First-principles data

Q: What does HSE06 band edges on the r²SCAN+rVV10 line-up give for a short-circuited TiN(111)/Hf$_{0.5}$Zr$_{0.5}$O$_{2}$(001)/TiN(111) capacitor with a polar Pca2_1 film and Ti-terminated electrodes (8 cation planes thick, ordered alloy, rock-salt TiN strained to fit the film, single domain, polarization counted from cubic fluorite, with Ga in place of all the outermost cations and 1/2 O removed for each outermost cation at its top interface, polarized away from the top interface) (remark: this method missed its lab check; an interface reacted; the film became distorted at an interface)?
A: The electron barrier Φ$_{e}$ at the interface with negative bound polarization charge is 2.57 eV, the n-type Schottky barrier with polarisation pointing towards the interface is 0.80 eV, the hole injection barrier at the electrode from which the polarization points away is 3.23 eV and the hole barrier height for polarization directed toward the interface is 4.99 eV.